{"compound": "rhombohedral Ti3Pd2Al2 intermetallic", "space_group": "R-3m", "method": "r²SCAN", "rigidity modulus [GPa]": 39.3, "elastic modulus [GPa]": 107, "Poisson's ratio": 0.36, "volumetric mass density [g/cm3]": 6.18, "B [GPa]": 130, "universal anisotropy index A^U": 9.6}
{"compound": "monoclinic magnesium iridium silicide (Mg2Ir2Si3)", "space_group": "C2/m", "method": "r²SCAN", "rigidity modulus [GPa]": 75.0, "elastic modulus [GPa]": 192, "Poisson's ratio": 0.28, "volumetric mass density [g/cm3]": 7.89, "B [GPa]": 138, "universal anisotropy index A^U": 0.77}
{"compound": "hexagonal Y3Pd2PtIn3 intermetallic", "space_group": "P-62m", "method": "r²SCAN", "rigidity modulus [GPa]": 27.4, "elastic modulus [GPa]": 75.4, "Poisson's ratio": 0.37, "volumetric mass density [g/cm3]": 8.62, "B [GPa]": 97.8, "universal anisotropy index A^U": 1.2}
{"compound": "Ca2FeNbO6", "space_group": "P21/c", "method": "r²SCAN+U", "rigidity modulus [GPa]": 93.2, "elastic modulus [GPa]": 237, "Poisson's ratio": 0.27, "volumetric mass density [g/cm3]": 4.61, "B [GPa]": 174, "universal anisotropy index A^U": 0.04}